Computed values

We ran PBEsol on a free-standing 0.63 nm diameter [100] nanowire of platinum (Pt) (Fm-3m, No. 225) (competing magnetic solution, moments as large as 0.1 μB adding up to 0.52 μB over the 8-atom periodic cell) and found that its relative energy per 8-atom cell (above its nonmagnetic state) is -0.002 eV.

We ran r2SCAN on a free-standing 0.55 nm diameter [110] nanowire of scandium trialuminide (Al3Sc) (Pm-3m, No. 221) (8 atoms/cell, cell formula Al6Sc2, competing magnetic solution, m_max = 0.06 μ_B, Σm_i = 0.12 μ_B) and found that its relative energy per 8-atom cell (above its nonmagnetic state) is -0.003 eV.